Simulation summary

one lead atom on an unsupported 1T-phase PtSe2 monolayer with one selenium vacancy on the upper side by HSE06+rVV10 on r2SCAN+rVV10 geometries (remark: the same calculation in r2SCAN+rVV10 missed its lab check; may not be converged) → binding energy (at its deepest site, against the free atom, positive if bound) 4.08 eV, energy relative to the free atom (at the transition state for passing through) -1.07 eV, energy relative to an adatom on the pristine sheet (at its deepest site) -2.53 eV, energy relative to an adatom on the pristine sheet (at the transition state for passing through) 0.49 eV